SrCaHf3O8 [#8] / vdW-DF-cx (remark: doubtful: it includes the strain energy of another functional's geometry) / E_mix (ref. Ca2Hf3O8 and Sr2Hf3O8, both C2/m): 4.228 meV atom⁻¹